DFT results

formula  symmetry  method  computed VBM–CBM gap [eV]
monoclinic CaCuCrSe3  P21/m  hybrid DFT (HSE06)  0.90
rhombohedral Cs3Pa3ZrTe8  R-3m  r2SCAN+rVV10  0.00